Computed values

According to r2SCAN+U, monoclinic Pt2FeNaO6 (space group No. 11) has a largest atomic moment of 3.99 μB, a magnetisation of 0.00 T and a lead of parallel spins over the best other order of -2 meV per magnetic atom. At the r2SCAN+rVV10 level, orthorhombic FeCs2Cl4 (space group No. 62) (remark: the magnetic order is undecided) shows a largest atomic moment of 3.37 μB, a magnetisation of 0.00 T and a lead of parallel spins over the best other order of -1 meV per magnetic atom. At the DFT (r2SCAN) level, triclinic V3Na5O8 (space group No. 1) shows a largest atomic moment of 1.33 μB and a magnetisation of 0.27 T. At the r2SCAN+U level, orthorhombic Fe2SrO4 (space group No. 40) shows a largest atomic moment of 3.67 μB, a magnetisation of 0.00 T and a lead of parallel spins over the best other order of -305 meV per magnetic atom. At the r2SCAN+U level, monoclinic FeMnF5 (space group No. 15) shows a largest atomic moment of 4.14 μB, a magnetisation of 0.00 T and a lead of parallel spins over the best other order of -86 meV per magnetic atom. According to r2SCAN+U, tetragonal CoLiO2 (space group No. 122) has a largest atomic moment of 2.76 μB, a magnetisation of 0.00 T and a lead of parallel spins over the best other order of -152 meV per magnetic atom. According to r2SCAN+U, rhombohedral FeSnB2O6 (space group No. 148) has a largest atomic moment of 3.52 μB, a magnetisation of 0.00 T and a lead of parallel spins over the best other order of -1 meV per magnetic atom. At the r2SCAN+U level, Li3Fe6O10 (space group P1) shows a largest atomic moment of 3.98 μB, a magnetisation of 1.31 T and a lead of parallel spins over the best other order of -30 meV per magnetic atom.